Computed values

[HSE] Si vacancy near the SiO₂/4H-SiC interface on the polar faces (model 3), 4H-SiC(0001) Si face against SiO₂, interface 1, 5.8 Å into the 4H-SiC, 4 C nearest neighbours (remark: one site in one model; this method missed its lab check): Fermi contact term of the C-13 hyperfine interaction on the highest-spin-density atom, charge state -1 = 46.3 MHz